Computed values

[rev-vdW-DF2] conversion of surface-bound cyclo[CCCH₂CH₂CHCHCHCH₂] to cyclo[CCCH₂CH₂CCHCHCH₂] by O adatoms, with OH* as co-product, on Rh(211) (remark: not checked against measurements): ΔE_rxn (species adsorbed separately) = 0.17 eV
[optB88-vdW//rev-vdW-DF2] reaction MoF5* + SiCl3* → MoF4* + SiCl3F* on Si-terminated hexagonal MoSi2(10-11) (remark: this method puts whole depositions too far uphill; the surface itself rearranges): ΔE_rxn (species adsorbed separately) = -0.33 eV
[RPBE//rev-vdW-DF2] the reaction Al(CH3)2Br* → Al(CH3)Br* + CH3* on Mo(321) (remark: this method puts whole depositions too far uphill): ΔE_rxn (species adsorbed separately) = -0.56 eV
[r²SCAN+rVV10//rev-vdW-DF2] transformation of surface-bound Ta(NH₂)Cl₃ into surface-bound Ta(HCl)(NH)Cl₂ on the nitrogen-terminated (10-11) face of epsilon-TaN (remark: this method puts whole depositions too far uphill): ΔE_rxn (species adsorbed separately) = 1.23 eV
[rev-vdW-DF2] reaction Al(N(CH3)2)(EtCp)* → Al(N(CH3)2)* + (EtCp)* on Al-terminated RuAl(100) (remark: this method puts whole depositions too far uphill): ΔE_rxn (species adsorbed separately) = 0.14 eV
[HSE06-D3(BJ)//r²SCAN+rVV10] AlN(10-10) terminated by Al–NH₂ and N–H groups (one per surface Al and N, respectively), reaction N-AlMeCl* + NH2 → N-AlCl(CH2)* + NH3 (hydrogen abstraction by a radical; following N-H* + AlMe2Cl → N-AlMeCl* + CH4; the grafted Al is bonded to one N and one NH2 of the surface), 0.93 nm² cell (remark: not checked against measurements): overall reaction energy ΔE (isolated reactants → isolated products) = -0.47 eV, net energy change for adsorption plus surface reaction, starting from separated reactants and excluding product desorption = -0.74 eV, ΔE for desorption of the volatile product = 0.27 eV
[RPBE//rev-vdW-DF2] dissociation of adsorbed C₂H₅ into adsorbed C₂H₄ and H on the N/Ti-terminated TiN(100) surface (remark: not checked against measurements): ΔE_rxn (species adsorbed separately) = 0.99 eV
[RPBE//r²SCAN+rVV10] bare TiSi₂ (C54) (001), reaction MoOF4 → MoOF3* + F*, 1.57 nm² cell (remark: not checked against measurements; its electronic state is in doubt; other bonds change too; the slab has a lower form): E(adsorbed products) − E(separated reactants) = -4.00 eV
[optB88-vdW//r²SCAN+rVV10] bare Ru(10-10), reaction aniline → NHPh* + H* (by N-H scission), 0.92 nm² cell (remark: not checked against measurements; its electronic state is in doubt; r2SCAN+rVV10's magnetism here may be an artefact): ΔE_r for forming the adsorbed products from the non-interacting reactants, with the surface annealed = -3.17 eV
[RPBE//r²SCAN+rVV10] W(110) with 3.5 F per nm² on its terrace, etch step *WO + *F → WOF(g) (the W is an adatom, and takes F from the terrace), 1.13 nm² cell (remark: not checked against measurements; the open-shell product is less sure): overall reaction energy to the desorbed products = 4.14 eV, desorption energy of the gaseous reaction product = 5.06 eV
[optB88-vdW//rev-vdW-DF2] dissociation of adsorbed SiH₂N(CH₃)₂ into adsorbed N(CH₃)₂ and SiH₂ on the Si-terminated NbSi₂(10-12) surface (remark: not checked against measurements): ΔE_rxn (species adsorbed separately) = -0.09 eV
[rev-vdW-DF2 on r²SCAN+rVV10 geometries] amorphous Si₃₆N₂₂C₂₈H₅₄ (SiCN:H, [H] = 39 at.%), reaction Si-H + HCl → Si-Cl + H2 of one molecule with one Si-H bond, mean over 3 typical bonds (remark: the same calculation in r2SCAN+rVV10 missed its lab check on reaction energies; the glass is a bond-switching model): reaction energy E_rxn (w.r.t. the isolated molecule and bare glass, by-product outgassed, negative if downhill) = -0.95 eV
[r²SCAN+rVV10] Re(0001) with 3.8 Cl per nm² on its terrace, etch step *ReCl + *Cl → ReCl2(g) (the Re is an adatom, and takes Cl from the terrace), 1.05 nm² cell (remark: not checked against measurements): ΔE_rxn before desorption of the products = 0.06 eV, ΔE_r to the lowest-energy adsorbed product found = -0.02 eV
[RPBE//rev-vdW-DF2] dissociation of adsorbed CH₃NH into adsorbed CH₃ and NH on the Si-terminated Mo₅Si₃(110) surface (remark: not checked against measurements): ΔE_rxn (species adsorbed separately) = -0.23 eV
[HSE06-D3(BJ)//r²SCAN+rVV10] H-terminated Ge(001)-(2×1) except at the reaction site, reaction Ge2H6(g) → GeH3* + GeH3* (dissociative adsorption; GeH3 goes to the Ge atom and GeH3 to the Si atom) at the two atoms of one dimer (bare Ge and bare Si), 2.56 nm² cell (remark: not checked against measurements; other bonds change too; the product isn't quite the equation's): energy of reaction, from isolated reactants to product = -1.20 eV
[r²SCAN+rVV10] slab of Si(111) whose top-layer atoms are each capped with one H, etch step (*Si)SiI3 → *SiI + SiI2(g) (SiI2 leaving), 1.15 nm² cell (remark: this method missed its lab check on desorption): energy of reaction to form the isolated products = 1.57 eV
[optB88-vdW//rev-vdW-DF2] surface reaction Mo(NH)(CO)₂(ads) → MoN(CO)₂(ads) + H(ads) on the Mo/N-terminated (001) plane of β-Mo₂N (remark: this method puts whole depositions too far uphill): ΔE_rxn (species adsorbed separately) = 0.07 eV
[rev-vdW-DF2//r²SCAN+rVV10] amorphous HfO₂ with 6.7 OH/nm², reaction O-H* + HfCp2Me2 → O-Hf(C5H5)Me2* + CpH (HfCp2Me2 = bis(cyclopentadienyl)dimethylhafnium) at a full inhibitor layer of butanethiol (bound by BuSH + OH* → C4H9S* + H2O; 3.3 per nm²), 1.19 nm² cell (remark: not checked against measurements; a surface atom is drawn up, over an unknown barrier; one patch of a glass that a learned potential made): E(adsorbed products) − E(separated reactants) = 1.22 eV
[rev-vdW-DF2//r²SCAN+rVV10] GaN(10-10) surface without adsorbates, reaction Zn(C2H5)2(g) → ZnC2H5* + C2H5* (dissociative adsorption; ZnC2H5 goes to the N atom and C2H5 to the Ga atom) at two top atoms that surface each other across a trough (bare Ga and bare N), 1.32 nm² cell (remark: not checked against measurements): energy of reaction, from isolated reactants to product = -1.89 eV
[rev-vdW-DF2] Ir(CH₂CHCH)_ads → Ir_ads + CH₂CHCH_ads step on the Al/Ir-terminated IrAl(110) surface (remark: this method puts whole depositions too far uphill): ΔE_rxn (species adsorbed separately) = 0.93 eV
[optB88-vdW//r²SCAN+rVV10] clean copper (111) surface, reaction Hf(OtBu)4 → Hf(OtBu)3* + OtBu* (Hf(OtBu)4 = tetrakis(tert-butoxo)hafnium) at a full inhibitor layer of acetylacetone (enol) (bound by Hacac → C5H7O2* + ½ H2; 2.7 per nm²), 1.48 nm² cell (remark: not checked against measurements; the inhibitors move aside, over an unknown barrier): E(adsorbed products) − E(separated reactants) = -0.45 eV
[rev-vdW-DF2] PH₃* → PH₂* + H* step on the Si-terminated RhSi(011) slab (MnP prototype, axes b < a < c) (remark: not checked against measurements): ΔE_rxn (species adsorbed separately) = -0.31 eV
[rev-vdW-DF2 on r²SCAN+rVV10 geometries] amorphous SiO₂ containing one OH for every six silicon atoms (simulated as Si₃₆O₇₅H₆), reaction Si-OH + H2 → Si-H + H2O of one molecule with one Si-OH bond, at one 1.62 Å bond picked as typical, with the attacked Si bonded to 4 O, and the leaving O to 1 H and 1 Si at an angle of 124° to the bond (remark: the same calculation in r2SCAN+rVV10 missed its lab check on reaction energies; the glass is a bond-switching model): reaction energy E_rxn (w.r.t. the isolated molecule and bare glass, by-product outgassed, negative if downhill) = 1.10 eV
[HSE06-D3(BJ)//r²SCAN+rVV10] amorphous Ta₂O₅ with 4.7 OH/nm², reaction Ru(chd)(CO)3 → Ru(chd)(CO)2* + CO (Ru(chd)(CO)3 = tricarbonyl(1,3-cyclohexadiene)ruthenium), 1.27 nm² cell (remark: not checked against measurements; one patch of a glass that a learned potential made; the slab has a lower form): E(adsorbed products) − E(separated reactants) = 0.02 eV, overall reaction energy, separated reactants to separated products = 0.20 eV, reaction energy for desorption of the gaseous product = 0.17 eV
[optB88-vdW//r²SCAN+rVV10] amorphous SiO2 with 4.1 OH per nm², reaction O-H* + Ru(tmm)(CO)3 → O-Ru(CO)3(tmm·H)* (Ru(tmm)(CO)3 = tricarbonyl(trimethylenemethane)ruthenium) at a full inhibitor layer of CF3COOH (bound by CF3COOH + OH* → C2O2F3* + H2O; 3.4 per nm²), less one molecule per cell,, 1.45 nm² cell (remark: not checked against measurements; one patch of a glass that a learned potential made; the slab has a lower form): E(adsorbed products) − E(separated reactants) = -0.51 eV
[RPBE//r²SCAN+rVV10] clean (111) surface of iridium, etch step O3(g) → O (on 1 Ir) + O2 (on 2 Ir) (O3 breaking its O-O bond), 1.02 nm² cell (remark: not checked against measurements; its electronic state is in doubt): reaction energy referenced to the separated reactants = -2.63 eV
[RPBE//rev-vdW-DF2] the reaction Mo(OH)Cl4* → MoCl4* + OH* on Si-terminated Mo3Si(110) (remark: this method puts whole depositions too far uphill): ΔE_rxn (species adsorbed separately) = -0.16 eV
[rev-vdW-DF2//r²SCAN+rVV10] Cu2O(100) with 5.6 bridging OH per nm² (a model of copper's native oxide), reaction O-H* + Ru(tmm)(CO)3 → O-Ru(CO)3(tmm·H)* (Ru(tmm)(CO)3 = tricarbonyl(trimethylenemethane)ruthenium) at a full inhibitor layer of acetylacetone (enol) (bound by Hacac + OH* → C5H7O2* + H2O; 2.8 per nm²), 1.43 nm² cell (remark: not checked against measurements): E(adsorbed products) − E(separated reactants) = 2.19 eV
[r²SCAN+rVV10] Al₂O₃ (amorphous), reaction Al-O + H2O → Al-OH + H-O of one molecule with one Al-O bond, at one 1.72 Å bond picked for a low transition state, with the attacked Al bonded to 4 O, and the leaving O to 3 Al at angles of 127° and 148° to the bond (remark: this method missed its lab check on reaction energies; a learned potential made the glass; other bonds change too; the search is unsure in glasses with a metal; the attacked bond doesn't fully break; includes a lasting rearrangement of the glass): energy of reaction from the separated gas molecule and glass, negative when energetically favored = -1.00 eV
[r²SCAN+rVV10//rev-vdW-DF2] scission of surface-bound CH₂C into surface-bound CH₂ and a carbon adatom on the Al/Rh termination of RhAl(110) (remark: not checked against measurements): ΔE_rxn (species adsorbed separately) = 1.43 eV
[rev-vdW-DF2] *CH₃CC → *CH₂CC + *H over Co(0001) (remark: not checked against measurements): ΔE_rxn (species adsorbed separately) = 0.25 eV
[rev-vdW-DF2] reaction SiHCl* → SiH* + Cl* on Si-terminated ZrSi2(021) (axes c < a < b) (remark: not checked against measurements): ΔE_rxn (species adsorbed separately) = -0.80 eV